DFT results

| compound | system | functional | remark | result |
|---|---|---|---|---|
| H2PO4⁻-induced splitting of the Si–N bond of the water-solvated silicon nitride cluster Si(OH)3-NH2 | plus 3 explicit H2O, etchant conc. 1 M, proceeding associatively | r2SCAN-D4/SMD//B3LYP-D4 | this method missed its lab check; the change with temperature is unreliable; ωB97M-V's Si-N barriers are far below those from measured etch rates | log10(k_Eyring/s⁻¹) per bond at 80 °C with 1 mol/L etchant 8.7; log10(k_Eyring/s⁻¹) per bond at 160 °C with 1 mol/L etchant 8.6 |
| hydrogenated amorphous silicon carbide (SiC:H) with 42% H (modelled as Si40C44H60) | reaction Si-C + NH3 → Si-NH2 + H-C of one molecule with one Si-C bond, at one 1.88 Å bond picked as typical, with the attacked Si bonded to 4 C, and the leaving C to 2 H and 2 Si at angles of 107°, 108° and 111° to the bond | r2SCAN+rVV10 | this method missed its lab check on reaction energies; the glass is a bond-switching model | reaction free energy (25 °C, 1 bar of each gas) 1.84 eV; reaction free energy (400 °C, 1 bar of each gas) 2.47 eV; reaction free energy (900 °C, 1 bar of each gas) 3.28 eV |
| the reaction Mo(NH2)Br2* + H* → Mo(NH2)Br* + HBr* on Mo/N-terminated β-Mo2N(001) | - | harmonic transition-state theory on r2SCAN+rVV10//rev-vdW-DF2 | the same calculation in rev-vdW-DF2 missed its lab check on barriers; close to its periodic image, so may depend on the cell's size; no saddle, and the path may rise further | log10 of the site-normalized forward rate constant in s⁻¹ at unit coverages, 200 °C -11.7; log10 of the site-normalized forward rate constant in s⁻¹ at unit coverages, 300 °C -7.2; log10 of the site-normalized forward rate constant in s⁻¹ at unit coverages, 400 °C -4.1 |
| reaction CH2FI(g) + e⁻ → CH2I⁺(g) + F(g) + 2e⁻ | - | PBE0-D3(BJ)//ωB97X-D3(BJ) | - | 0 K thermochemical limit for the reaction 12.97 eV |
| gas-phase dissociation Hdmap → CH2NMe2 + CH3CHOH | parent molecule: 1-dimethylamino-2-propanol | CCSD(T)//ωB97X-D3(BJ) | not checked against measurements | energy required to break the bond at T = 0 K 3.44 eV |
| the reaction Rh(acac)3(g) + 6 chd(g) → Rh(s) + 11/2 C6H6(g) + 6 CH3C(CH2)OH(g) | acac: acetylacetonate, chd: 1,3-cyclohexadiene | r2SCAN+rVV10//rev-vdW-DF2 | this method missed its lab check, putting depositions too far uphill | reaction energy from total electronic energies -0.70 eV; reaction free energy ΔG(T = 200 °C, p_i = 1 bar for each gas) -4.43 eV; reaction free energy ΔG(T = 300 °C, p_i = 1 bar for each gas) -5.15 eV; reaction free energy ΔG(T = 400 °C, p_i = 1 bar for each gas) -5.88 eV |
| bare tetragonal W2N(001), of the β-Mo2N type | reaction MoO2Cl2 → MoO2Cl* + Cl*, 1.46 nm² supercell, gas pressure 10 Pa | transition-state theory on optB88-vdW//r2SCAN+rVV10 | r2SCAN+rVV10 missed its lab check on sticking probabilities; a lower path may exist; its electronic state is in doubt; the slab has a lower form | Arrhenius parameter E_a for the rate constant from the adsorbed state at 250 °C 0.44 eV; log10 of the first-order rate constant for reaction of the adsorbed species, in s⁻¹, at 250 °C 8.7; log10 of forward reaction events per site per second at 250 °C, disregarding the reverse reaction 4.2 |
| orthorhombic tantalum(V) nitride | Ni_Ta defect, 8f position, 6-fold N coordination at mean distance 2.09 Å, chemical potentials vs the elements: Ni 0 eV, Ta -1.68 eV | r2SCAN with HSE06 band edges + a hydrogenic model with r2SCAN's band mass | not checked against measurements | formation energy at the VBM for charge state 0 6.36 eV |
| gaseous RhO(acac)(CO) | acac: acetylacetonate | ωB97M-V//ωB97X-D3(BJ) | the singlet is spin-contaminated, so the true gap may be twice this | energy of the singlet state with respect to the triplet state 32.0 kJ mol⁻¹ |
| gas-phase dissociation NiCpH → NiH + Cp | - | r2SCAN-D4//ωB97X-D3(BJ) | not checked against measurements | energy required to break the bond at T = 0 K 3.09 eV |
| a-In–Ga–Zn–O with cation ratio In:Ga:Zn = 4:1:1 | O atom (bonded to 2 In, 1 Ga and 1 Zn; 3.58 Å from the defect) at interstitial H (charge +1; as a hydroxyl; nearest metals In at 2.4 Å, In at 2.8 Å, In at 2.8 Å, In at 2.9 Å and Ga at 3.0 Å) | LAK on r2SCAN geometries | such values missed their lab check; a learned potential made the glass | ¹⁷O C_Q -2.29 MHz |
| a-InGaZnO4 at a low density of 4.75 g/cm³ | Ga atom (bonded to 4 O; 3.39 Å from the defect) at an O vacancy holding one H (charge +1; as H on metal; the missing O was bonded to 1 In and 2 Ga; nearest metals In at 2.0 Å, Ga at 2.7 Å, Ga at 2.9 Å, Zn at 3.2 Å and Zn at 3.3 Å) | r²SCAN | such values missed their lab check; a learned potential made the glass; includes a lasting rearrangement of the glass | ⁷¹Ga quadrupole coupling constant (C_Q) -14.3 MHz; quadrupolar asymmetry 0.72 |